Simulation summary

Formula & Symmetry & System & Theory & Result \\
\hline
iron aluminum nitride Fe$_{2}$AlN$_{3}$ & P3m1 & - & r²SCAN+rVV10 & maximum atomic magnetic moment μ$_{max}$ 3.22 Bohr magnetons; spontaneous magnetization 0.00 T; energy of the lowest non-ferromagnetic order relative to the ferromagnetic state -480 meV per magnetic atom \\
cesium rubidium tantalum oxide Cs$_{3}$RbTaO$_{4}$ & Ima2 & - & r²SCAN+rVV10 & enthalpy of formation -2.1 eV/atom \\
MnAl30SiO48 & P1 & - & DFT-r2SCAN & bulk elastic modulus 252 GPa \\
nickel cobalt silicide Ni$_{2}$CoSi & P4/mmm & - & DFT-r2SCAN & magnetization M 0.0 Bohr magnetons per atom \\
La-Ru-Bi compound La$_{8}$Ru$_{2}$Bi$_{7}$ & R$\bar{3}$m & - & DFT-r2SCAN & enthalpy of formation -0.9 eV/atom \\
Li$_{2}$Cs$_{3}$GeAsP$_{2}$ & C222 & (001) surface plane & band alignment in G0W0 (on r²SCAN's bands) & G0W0 ionization potential 2.07 eV; G0W0 electron affinity of the most stable surface 0.59 eV \\
SmMgSb & I4/mmm & - & DFT-r2SCAN & enthalpy of formation -0.9 eV/atom \\
KNa3SiO4 & P-1 & - & DFT-HSE06 & computed band gap 5.1 eV \\
hexagonal TiBaO$_{3}$ & - & (10$\bar{1}$2) surface plane & DFT-r2SCAN & surface energy 1.3 J/m² \\
Zn$_{12}$Mg$_{4}$AcNaN$_{12}$ & P1 & - & r²SCANh & crystal density 5.95 g/cm³; signed distance to the hull of all other phases (positive above) 56 meV per atom \\
osmium boride Os$_{2}$B$_{3}$ & P$\bar{6}$m2 & - & DFT-r2SCAN & G-modulus 221 GPa; modulus of elasticity 550 GPa \\
TiCd$_{2}$GeO$_{6}$ & P2$_{1}$/c & (201) surface plane & DFT-r2SCAN & surface energy 1.0 J/m² \\
2H-MnBaO$_{3}$ & P6$_{3}$/mmc & - & DFT-r2SCAN & magnetization M 0.0 Bohr magnetons per atom \\
B2 PtSc & Pm$\bar{3}$m & - & DFT-r2SCAN & crystal density 11.25 g/cm³; cohesive energy (E$_{coh}$) 6.16 eV/atom; DOS at the Fermi level 0.543 per eV per atom \\
Nb-W-Au compound Nb$_{2}$WAu & P4/nmm & - & DFT-r2SCAN & crystal density 13.64 g/cm³; cohesive energy (E$_{coh}$) 6.15 eV/atom; DOS at the Fermi level 0.586 per eV per atom \\
scandium indium iodide ScInI$_{6}$ & P$\bar{3}$1m & - & DFT-HSE06 & computed band gap 2.2 eV \\